First-principles data

[PET-OMAD-S (machine-learned potential)] Sn4WSe10 (R3m) (remark: doubtful: it includes the strain energy of another functional's geometry): enthalpy of formation = -0.15 eV per atom